{"compound": "yttrium tantalate", "space_group": "P21/c", "method": "MS2", "hole mass (harmonic mean over directions) [m_e]": 3.329}
{"compound": "CdZn2Te3", "space_group": "C2221", "system": "+2.25% (100) biaxial strain, out-of-plane dimension fixed", "method": "revPBE+D3", "hole mass (harmonic mean over directions) [m_e]": 0.199, "energy relative to the unstrained cell [meV/atom]": 8.765, "mean in-plane stress, positive in tension [GPa]": 1.858}
{"compound": "wurtzite SiGe", "space_group": "P63mc", "method": "r2SCAN", "hole mass (harmonic mean over directions) [m_e]": 0.180}
{"compound": "ordered Hf0.75Zr0.25O2", "space_group": "P-43m", "method": "rSCAN", "remark": "doubtful", "hole mass (harmonic mean over directions) [m_e]": 2.092}
{"compound": "zinc sulphide", "space_group": "P3m1", "system": "under uniaxial strain of -3.6% in the [0001] direction", "method": "revTPSS", "hole mass (harmonic mean over directions) [m_e]": 0.400, "measured": "unstrained ZnS (phase not stated): hole mass = 0.58 m_e (300 K, zincblende and wurtzite not distinguished)"}
{"compound": "GeBi3SbTe7", "space_group": "P3m1", "method": "rev-vdW-DF2", "hole mass (harmonic mean over directions) [m_e]": 0.062}
{"compound": "tantala", "space_group": "Cm", "system": "[001]–[010] shear strain: +1.5%", "method": "PBEsol", "hole mass (harmonic mean over directions) [m_e]": 2.113, "energy relative to the unstrained cell [meV/atom]": 0.539, "shear stress [GPa]": 0.928}
{"compound": "löllingite (iron diarsenide)", "method": "PBEsol", "remark": "doubtful: the gap is so narrow that the bands may be inverted", "hole mass (harmonic mean over directions) [m_e]": 0.621}
{"compound": "RbLiTa2O6", "space_group": "R3", "system": "at the lattice parameters of KLiTa2O6", "method": "PBE", "hole mass (harmonic mean over directions) [m_e]": 1.589}
{"compound": "WMo3S8", "space_group": "P-6m2", "system": "-1% biaxial strain in the (0001) plane", "method": "GFN1-xTB (tight binding)", "remark": "doubtful: it relaxed to a cell whose proportions differ from the given one's by over 8%", "hole mass (harmonic mean over directions) [m_e]": 0.898, "energy relative to the unstrained cell [meV/atom]": 2.263, "mean in-plane stress, positive in tension [GPa]": -2.098}
{"compound": "BaSrZr2O6", "space_group": "Pmm2", "system": "under uniaxial strain of -2.4% in the [001] direction", "method": "LDA", "remark": "doubtful", "hole mass (harmonic mean over directions) [m_e]": 1.208}
{"compound": "hexagonal CsMgCl3", "space_group": "P63/mmc", "system": "+1% biaxial strain in the (0001) plane", "method": "PBE", "hole mass (harmonic mean over directions) [m_e]": 2.462, "energy relative to the unstrained cell [meV/atom]": 0.308, "mean in-plane stress, positive in tension [GPa]": 0.283}
{"compound": "ordered Sc0.75In0.25N", "space_group": "P-43m", "system": "+0.5% (111) biaxial strain", "method": "PBE", "remark": "doubtful", "hole mass (harmonic mean over directions) [m_e]": 3.583}
{"compound": "K3BrI2", "space_group": "P-3m1", "method": "PBE", "hole mass (harmonic mean over directions) [m_e]": 1.302}
{"compound": "Li2BiNbO6", "space_group": "R-3", "system": "at the lattice parameters of Li2TaNbO6", "method": "PW91", "hole mass (harmonic mean over directions) [m_e]": 2.032}
{"compound": "LaLuAl2O6", "space_group": "I-42m", "system": "+2% (001) biaxial strain", "method": "PBEsol", "remark": "doubtful", "hole mass (harmonic mean over directions) [m_e]": 1.247}